Computed values

- beryllium diphosphide (C2/c), Mg(P) center (site 2 of 5), 1 in 32: r²SCAN substitution energy 2.61 eV
- scandium(III) iodide, Lu(Sc) center in a sheet, 1 in 8: r2SCAN+D3(BJ)-ATM substitution energy -0.41 eV
- AuMg2Sr (Cmcm), La(Sr) center, 1 in 8: SOGGA11 (remark: doubtful: it includes the strain energy of another functional's geometry) substitution energy -0.04 eV
- trigonal silver fulminate (AgNCO), Sb(C) center, 1 in 6: LDA (remark: doubtful: it includes the strain energy of another functional's geometry) substitution energy 0.42 eV
- BiCu2La5 (I4/mcm), Ba(La) center (12-fold site), 1 in 20: BEEF-vdW (remark: doubtful: it includes the strain energy of another functional's geometry) substitution energy 0.56 eV
- Hg3Cd4S5Se2 (Cm), P(S) center (site 4 of 5), 1 in 15: AM05 (remark: doubtful: it includes the strain energy of another functional's geometry) substitution energy 1.53 eV
- CsRb2IrO4 (I-4m2), S substituting for O, 1 in 16: r²SCAN substitution energy 1.90 eV
- AgBiSBr2 (Cmcm), Cl substituting for S, 1 in 6: vdW-DF-cx (remark: doubtful: it includes the strain energy of another functional's geometry) substitution energy 0.16 eV
- MoW2S4Se2 (P-6m2), Cr(Mo) center, 1 in 4: GGA-PBEsol (remark: doubtful: it includes the strain energy of another functional's geometry) substitution energy 0.63 eV
- C11b molybdenum digermanide, Mn(Mo) center, 1 in 9: SevenNet-0 (machine-learned potential) substitution energy 1.18 eV
- Sn3PbSe4 (Cmmm), S(Se) center (next to 1 Pb and 5 Sn), 1 in 16: LDA (remark: doubtful: it includes the strain energy of another functional's geometry) substitution energy -0.13 eV
- zinc monosulfide (P3m1), As(Zn) center (site 1 of 8), 1 in 24: r²SCAN substitution energy 4.34 eV
- Y4CS3 (I4/mmm), P(S) center (site 1 of 2), 1 in 12: GGA-PBEsol substitution energy 1.10 eV
- Al4Pt3IrY2 (P-4m2), Ga(Al) center (site 1 of 3), 1 in 16: PET-OMAD-S (machine-learned potential) substitution energy 0.35 eV
- Ta4CoP (I422), C substituting for P, 1 in 4: r²SCAN substitution energy 2.94 eV
- α-elemental boron (R-3m), Ni(B) center (7-fold site), 1 in 48: GGA-PBEsol substitution energy 1.47 eV
- Ga7Te10 (R32), Mo substituting for Te (site 2 of 5), 1 in 20: r2SCAN+D3(BJ) substitution energy 4.03 eV
- La3NOS2 (C2/m), Se(S) center (6-fold site), 1 in 8: r²SCAN substitution energy 0.24 eV
- Ca4Cu (Cc), Li substituting for Cu, 1 in 6: r²SCAN substitution energy 0.04 eV
- TaBaSe3 (P6_3/mmc), K(Ba) center, 1 in 6: GGA-PBEsol substitution energy 1.61 eV
- Zr5Si3 (Fmmm), Al(Si) center (9-fold site), 1 in 12: r²SCAN substitution energy 1.39 eV
- BiCuO2 (P-1), Ni(Cu) center (site 2 of 2), 1 in 6: AM05 (remark: doubtful: it includes the strain energy of another functional's geometry) substitution energy 0.82 eV
- γ-H2CdO2, Ga(Cd) center, 1 in 6: LDA (remark: doubtful: it includes the strain energy of another functional's geometry) substitution energy -0.79 eV
- spinel V2MgO4 (Fd-3m), Cr(Mg) center, 1 in 4: HSE06 (remark: not the ground state; doubtful: it includes the strain energy of another functional's geometry) substitution energy 2.63 eV
- ordered Cd0.75Zn0.25S0.5Te0.5 (Pm), P(S) center (next to 4 Cd), 1 in 8: LDA (remark: doubtful: it includes the strain energy of another functional's geometry) substitution energy 2.14 eV
- Al3Ni5 (Cmmm), Pt(Ni) center (next to 6 Al and 7 Ni), 1 in 20: PET-OMat-S (machine-learned potential) substitution energy -0.59 eV
- MgCN2 (R-3m), Ge substituting for N, 1 in 32: LDA (remark: doubtful: it includes the strain energy of another functional's geometry) substitution energy 6.98 eV
- ScAg3Zn2 (P63/mmc), Zr substituting for Sc, 1 in 6: r²SCAN substitution energy 0.59 eV
- Ba5Au2O8 (I4/mmm), Co substituting for Au, 1 in 4: GGA-PBEsol substitution energy -0.82 eV
- PtY5Se4 (Fmmm), S(Se) center (site 1 of 2), 1 in 12: PET-OMAD-S (machine-learned potential) substitution energy -0.46 eV
- Al7Ti6 (R-3m), Zn(Al) center (6-fold site), 1 in 28: r²SCAN substitution energy 0.10 eV
- BaMgBiF (P4/nmm), S substituting for F, 1 in 8: GGA-PBEsol substitution energy 4.08 eV